First-principles data

| Formula | System | Functional | Remark | Overall reaction energy per removed atom [eV] |
|---|---|---|---|---|
| m-HfO2(-111) fluorinated to 18.3 F per nm² | reaction Hf* + 4 F* + Zn(C2H5)2(g) → Hf vacancy + HfF3(C2H5)(g) + ZnF(C2H5)(g) at a top Hf atom (originally bonded to 6 F; already out on the surface, 6.3 Å from its lattice site), in a rebuilt form of the surface, 1.31 nm² cell | RPBE//r2SCAN+rVV10 | r2SCAN+rVV10 missed its lab check on which materials etch; the surface has many rebuilt forms, and lower ones may exist; the surface is metastable, as it has a lower form | 1.93 |